Task: estimate the rev-vdW-DF2 result for an ordered monolayer of the carboxylic acid C7H5F9O2 (R-COOH → RCOO* + ½ H2, R = 1H,1H,2H,2H-perfluorohexyl) on clean Cu(111) (2.6 molecules per square nanometre, with 1 in the computational cell) (remark: this kind of calculation missed its lab check).
Answer: monolayer thickness (top atom of the uncoated surface to top atom of the molecules, excluding H) 9.0 Å

Q: What does rev-vdW-DF2 give for an ordered monolayer of the amine C8H19N (R-NH2 → RNH2*, R = octyl) on adsorbate-free monoclinic HfO₂(001) surface (3.79 molecules per square nanometre, with 1 in the computational cell) (remark: this kind of calculation missed its lab check)?
A: The monolayer thickness (top atom of the uncoated surface to top atom of the molecules, excluding H) is 7.7 Å.